[PBE0-D3(BJ)] gas-phase reaction TeH(NiPr2) → Te + HNiPr2: magnitude of the imaginary frequency at the transition state = 1432 1/cm, internuclear distance of the partially broken Te-H bond in the activated complex = 1.736 angstrom, internuclear distance of the partially broken Te-N bond in the activated complex = 2.172 angstrom, RTS(N-H) for bond formation = 1.555 angstrom
[PBEsol] 2-atom rhodium cluster supported on hydroxylated α-Al2O3(0001) bearing 15.3 bridging OH per square nanometre, adsorbed without reacting with the surface (remark: the same calculation in r2SCAN+rVV10 missed its lab check): energy of the heaped or upright form less the flat-lying form = -0.17 eV
[r2SCAN] near-interface O vacancy at Al2O3 on cation-terminated In0.5Ga0.5As(001), 4.5 Å into the amorphous Al2O3 from interface 2, the lower cation-terminated (001) face of In0.5Ga0.5As against Al2O3, at a site bonded to 3 Al, Fermi level at the VBM of In0.5Ga0.5As, against O2 molecules (remark: one site in one model; not checked against measurements): ΔEf, charge state 0 = 6.96 eV
[transition-state theory on ωB97M-V//r2SCAN+rVV10] AlN(0001), with NH2 on three in four of the top Al atoms and NH3 on the rest, carrying the product of Ru(tmm)(CO)3 → Ru(tmm)(CO)2* + CO, H2 adsorbed, surface cell area 1.00 nm² (remark: not checked against measurements; the polar slab has an unscreened field; the precursor's own reaction is doubtful): Arrhenius activation energy Ea,des for desorption of the intact molecule, T = 250 °C = 0.00 eV, log10 k_des (k_des in s⁻¹) for desorption of the intact molecule at 150 °C = 12.2, log10 k_des (k_des in s⁻¹) for desorption of the intact molecule at 250 °C = 12.2, log10 k_des (k_des in s⁻¹) for desorption of the intact molecule at 350 °C = 12.2, log10 k_des (k_des in s⁻¹) for desorption of the intact molecule at 450 °C = 12.2
[transition-state theory on r2SCAN+rVV10] single copper adatom on the (110) surface of tungsten with half a monolayer of oxygen ordered (2×1) in threefold hollow sites (remark: this method missed its lab check on barriers): adatom hop rate per path along the second-easiest diffusion direction at 25 °C = 3.5e-16 s⁻¹, adatom hop rate per path along the second-easiest diffusion direction at 100 °C = 1.3e-10 s⁻¹, adatom hop rate per path along the second-easiest diffusion direction at 250 °C = 0.00028 s⁻¹, adatom hop rate per path along the second-easiest diffusion direction at 400 °C = 0.90 s⁻¹
[r2SCAN with HSE06 band edges] B-O5Ta2, carbon-on-oxygen substitution, site 8f (2 Ta, ⟨d⟩ = 1.92 Å), chemical potentials of the pure elements (remark: an unsure finite-size correction; not checked against measurements): energy of defect formation with the Fermi level at the gap centre = 4.66 eV, energetically most favorable charge state, Fermi level halfway between VBM and CBM = 6 e
[RPBE//rev-vdW-DF2] the reaction RuCl2(CO)3* → RuCl2(CO)2* + CO* on Ru(0001) (remark: this method puts whole depositions too far uphill): surface reaction energy ΔE, each adsorbate in its own cell = -0.65 eV
[r2SCAN] CSL Σ=3 asymmetric tilt boundary in fcc Ir, with (44-5) of one grain facing (-2-27) of the other and a common [1-10] tilt axis: shortest Ir–Ir interatomic distance = 2.52 angstrom
[ωB97M-V//ωB97X-D3(BJ)] the gas-phase dissociation InMe(O2CH)⁻ → InMe⁻ + O2CH (remark: not checked against measurements): 0 K dissociation energy = 4.83 eV
[PBE0-D3(BJ)//ωB97X-D3(BJ)] gas-phase ion-pair formation e⁻ + PO(OMe)2 → PO(OMe)⁻ + OCH3⁺ (rearranged) + e⁻ (remark: not checked against measurements): thermodynamic energy threshold E_thr at 0 K = 8.86 eV
[DD-RSH-CAM] 2H-WS2 (P63/mmc), Ni on W's site (remark: a lower state may be missing; this method missed its lab check): q_min (lowest stable charge state) = -2 e
[r2SCAN on r2SCAN+rVV10 geometries] densified vitreous SiO2, one NH3 molecule (remark: not checked against measurements; the glass is a bond-switching model): incorporation energy at the lowest-energy site (relative to the isolated gas species, negative if bound, median of 5 supercells) = -0.35 eV
[optB88-vdW//rev-vdW-DF2] atomic C adsorbed on Co(0001) (remark: the same calculation in rev-vdW-DF2 missed its lab check): formation energy ΔEf with respect to gaseous CH4 and H2 = 1.88 eV
[r2SCAN+rVV10] free-standing (001) slab of polar orthorhombic (Pca21) ZrO2 with 6 cation layers, c as polar axis, positive polar surface functionalized with NH2⁻ and negative one with H⁺, areal density 1 per 27 Å² each (remark: not checked against measurements; sensitive to the arrangement of H; the k-mesh can miss a band edge): IP of the P+ surface = 5.10 eV, E_vac − E_VBM at the negative polar surface = 6.44 eV, EA of the positively polarized surface = 1.65 eV, electron affinity (negative polarization face) = 2.99 eV, theoretical energy gap (counting any surface states) = 3.46 eV
[CCSD(T)//ωB97X-D3(BJ)] WCl⁻ + NH2 channel of dissociative attachment to WCl(NH2) in the gas phase (remark: not checked against measurements; a ground state's spin is unsure): thermodynamic energy threshold E_thr at 0 K = 2.51 eV
[LDA] tetragonal (P42/nmc) ZrO2 with Ta on 12.5% of the cation sites and N on 6.25% of the anion sites, stress-free, one quasi-random Zr28Ta4O60N4 cell (remark: the same calculation in r2SCAN+rVV10 missed its lab check): relative energy (polar Pca2_1 phase = 0) = 32.5 meV per formula unit